Calculated properties

rev-vdW-DF2 gives pseudomorphic cobalt on copper (110) (remark: the same calculation in r2SCAN+rVV10 missed its lab check on wetting) an energy per atom to add monolayer 1 from the unstrained bulk metal (negative if it wets) of 0.97 eV, an energy per atom to add monolayer 2 from the unstrained bulk metal of -0.12 eV, an energy per atom to add monolayer 3 from the unstrained bulk metal of 0.03 eV, a change in surface energy from the first monolayer, against the bulk metal of 1.68 J/m², a binding energy per atom of the first monolayer against free atoms (positive if bound) of 4.20 eV and an energy per atom to bury the first monolayer under the substrate's top layer of -0.36 eV.